Within r²SCAN+D3(BJ), Cu1 O2 Sn1 in P4mm, #99 is found to have a density of states within about 0.2 eV of the Fermi level of 0.390 states/eV per atom and a mean Fermi velocity of 3.754 10⁵ m/s. Within LDA, Re1 Ru1(10-10) in P-3m1, #164 (film 4.8 angstroms in thickness) is found to have a density of states within about 0.2 eV of the Fermi level of 1.254 states/eV per atom. Within PBEsol, W(110) in Im-3m, #229 (film 6.7 angstroms in thickness) is found to have a density of states within about 0.2 eV of the Fermi level of 0.888 states/eV per atom. C1 Hf2 Mo2 N1(100) in Cmmm, #65 (film 7.0 angstroms in thickness) was studied in PBEsol, where its density of states within about 0.2 eV of the Fermi level equals 0.931 states/eV per atom. Al3 Cu3 Ru4(100) in C2/m, #12 (film 14.5 angstroms in thickness) was studied in PBEsol, where its density of states within about 0.2 eV of the Fermi level equals 0.795 states/eV per atom. Within PBE, N1 Nb1 Ta1(100) in P4/nmm, #129 (film 7.8 angstroms in thickness) is found to have a density of states within about 0.2 eV of the Fermi level of 0.757 states/eV per atom. Al1 Au1 Ga1(110) in F-43m, #216 (film 6.4 angstroms in thickness) was studied in PBEsol, where its density of states within about 0.2 eV of the Fermi level equals 0.382 states/eV per atom. Within r2SCAN, CuO in P42/mmc is found to have a density of states within about 0.2 eV of the Fermi level of 0.552 states/eV per atom and a mean Fermi velocity of 2.971 10⁵ m/s. A 2D form of S2 Se2 Sn1 V1 in Pm, #6 (2 monolayers) was studied in PBE+D3(BJ), where its density of states within about 0.2 eV of the Fermi level equals 0.456 states/eV per atom. Within rev-vdW-DF2, a 2D form of Cr1 Pt3 Se8 in P2/m, #10 (number of layers: 1) is found to have a density of states within about 0.2 eV of the Fermi level of 0.479 states/eV per atom, a spin polarisation near the Fermi level of 45.80 % and a largest spin moment on one atom of 2.725 μB. ordered Hf0.5Zr0.5N in I41/amd, #141 was studied in vdW-DF-cx, where its density of states within about 0.2 eV of the Fermi level equals 0.292 states/eV per atom. Within PBE, Cu2 Ge2 La1 in I4/mmm, #139 is found to have a density of states within about 0.2 eV of the Fermi level of 0.280 states/eV per atom. Within revPBE+D3(BJ), the (110) surface of Li2CuGe in F-43m (8.5 Å film) is found to have a density of states within about 0.2 eV of the Fermi level of 0.386 states/eV per atom. Within PW91, B2 RuSi is found to have a density of states within about 0.2 eV of the Fermi level of 0.127 states/eV per atom. Al1 Au1 Cu2(110) in Pmmm, #47 (film 4.4 angstroms in thickness) was studied in vdW-DF2, where its density of states within about 0.2 eV of the Fermi level equals 0.279 states/eV per atom. Within PBEsol, Al6 Co2 Ni1 Ru3(10-10) in P-3m1, #164 (film 10.7 angstroms in thickness) is found to have a density of states within about 0.2 eV of the Fermi level of 0.591 states/eV per atom, a spin polarisation near the Fermi level of -24.82 % and a largest spin moment on one atom of 0.984 μB. Within PBEsol, Ru2 Ta1 Ti1(110) in P4/mmm, #123 (film 8.8 angstroms in thickness) is found to have a density of states within about 0.2 eV of the Fermi level of 0.731 states/eV per atom. Ca3 Hg2(100) in P4/mbm, #127 (film 12.6 angstroms in thickness) was studied in PBE, where its density of states within about 0.2 eV of the Fermi level equals 0.742 states/eV per atom. fcc Ni(001) (film 5.2 angstroms in thickness) was studied in PBE, where its density of states within about 0.2 eV of the Fermi level equals 1.591 states/eV per atom, its spin polarisation near the Fermi level equals -77.38 % and its largest spin moment on one atom equals 0.725 μB. alpha-Sn(110) in Fd-3m, #227 (18.8 Å slab, dangling bonds saturated with H) was studied in LDA (remark: doubtful), where its density of states within about 0.2 eV of the Fermi level equals 0.029 states/eV per atom. Within PBEsol, Ir1 O4 Ru1 in Cmmm, #65 is found to have a density of states within about 0.2 eV of the Fermi level of 0.465 states/eV per atom, a shear modulus (Hill average) of 102.3 GPa, a Young's modulus (Hill average) of 275.0 GPa, a Poisson's ratio (Hill average) of 0.344, a longitudinal speed of sound in a polycrystal of 6.740 km/s and a transverse speed of sound in a polycrystal of 3.288 km/s. A (100)-cut slab of Ta1 W1 (thickness ≈ 8 Å, Ti substituted for the outermost Ta) was studied in PBEsol, where its density of states within about 0.2 eV of the Fermi level equals 1.161 states/eV per atom. A sheet of YBr in P-3m1 (2 layers) was studied in vdW-DF, where its density of states within about 0.2 eV of the Fermi level equals 1.427 states/eV per atom. Bi1 In1 Sb2 Te6 in Cm, #8 was studied in PBE+D3(BJ) (remark: doubtful), where its density of states within about 0.2 eV of the Fermi level equals 0.083 states/eV per atom.